Computed values

With harmonic transition-state theory on r²SCAN+rVV10//rev-vdW-DF2, we obtain for the reaction Sc(Me-amd)Cp2* → ScCp2* + Me-amd* on Al/Sc-terminated Al3Sc(111) precovered with 10.3 Sc per nm² (2.03 nm² cell, Me-amd: N,N'-dimethylacetamidinate) (remark: the same calculation in rev-vdW-DF2 missed its lab check on clean surfaces' barriers; may include the slab's own magnetism; the program warned about an electronic state; an adsorbate's ring lies on the surface, and has nearly left its metal; an adsorbed state may be short-lived; it may split as it lands; the barrier may be far too high, as the path may not begin at the reactant's lowest pose; may be too fast, as any rise to the separated fragments isn't counted) a log10 of the rate constant of the forward reaction in s⁻¹ at 200 °C of 3.4, a log10 of the rate constant of the forward reaction in s⁻¹ at 300 °C of 5.1 and a log10 of the rate constant of the forward reaction in s⁻¹ at 400 °C of 6.3.